DFT results

formula  space group  system  method  remark  semilocal ionisation energy [eV]  semilocal electron affinity [eV]
(100) CsAl₃Sb₂Te₂ surface  I4̄m2, #119  -  r2SCAN+rVV10  -  4.57  3.11
MgCO3  Pnma  (001) surface  r2SCAN+rVV10  -  7.79  2.63
(001) Cs₃Pb₄CuF₁₂ surface  I4̄2m, #121  -  DFT (r2SCAN)  a learned potential puts a cut that couldn't be used 0.08 J/m² lower; the crystal distorts in a learned potential  3.42  2.38
(001) NbReO₆ surface  P1̄, #2  -  r2SCAN+rVV10  -  8.89  7.82
ZnTcO3F3  Pmn21  (110) surface  r2SCAN+rVV10  -  8.93  6.09
(010) BaGeN₂ surface  Cmce, #64  atoms: as cut  r2SCAN+rVV10  -  1.79  -0.92
Ba2Sr2ZnTiSb2O12  R-3  (11-26) surface, against: water  r2SCAN+rVV10  about 1.1 eV less on a face of like energy  6.20  3.23
(0001) PbGeTeO₆ surface  P312, #149  -  r2SCAN+rVV10  -  5.48  2.83
(001) K₂MgZnAs₂ surface  P4̄m2, #115  -  r2SCAN+rVV10  -  1.81  0.66
(100) Cs₄Zn₃As₂S₂ surface  Cccm, #66  -  r2SCAN+rVV10  -  1.71  -0.18
Sc2HfO5  Cmc21  (110) surface, against: GaAs  DFT (r2SCAN)  -  6.58  1.37
(211) Hg₂Ta₂O₇ surface  Fd3̄m, #227  -  r2SCAN+rVV10  a learned potential puts a cut that couldn't be used 0.35 J/m² lower  6.78  5.71
(001) beta-K2SO4-type Ba₂SiO₄ surface  -  -  DFT (r2SCAN)  -  4.33  -1.07
YSc3Rh4Te4  P-43m  (100) surface  r2SCAN+rVV10  about 0.3 eV less on a face of like energy  3.70  2.88
(001) InNHF surface  P2₁, #4  -  r2SCAN+rVV10  about 1.4 eV more on a face of like energy; a learned potential puts a cut that couldn't be used 0.27 J/m² lower  5.36  3.80
Cs3Mg2ZnAs3  C2/m  (001) surface  r2SCAN+rVV10  -  1.34  0.21
(101) CdMnSn₂O₇ surface  Cmcm, #63  -  DFT (r2SCAN)  the crystal distorts in a learned potential  7.15  5.61
(010) KCuZrSe₃ surface  Cmcm, #63  against: TiO2  r2SCAN+rVV10  -  2.11  1.61
(100) HgSO₃F₂ surface  P2₁/c, #14  -  r2SCAN+rVV10  -  8.40  6.24
(010) M'-GdTaO₄ surface  -  against: SiC  DFT (r2SCAN)  -  7.76  3.26
(010) LaBO₃ surface  Pnma, #62  -  r2SCAN+rVV10  about 1.3 eV less on a face of like energy  7.14  1.82
(010) TlTaF₈ surface  Cmmm, #65  -  r2SCAN+rVV10  about 0.5 eV less on a face of like energy  10.86  6.61
(001) Cd₇(SH)S₆Cl surface  P2₁/m, #11  -  r2SCAN+rVV10  -  6.09  4.31
(010) Nb₂WMo₂O₁₄ surface  Cm, #8  -  r2SCAN+rVV10  the crystal distorts in a learned potential  8.66  6.53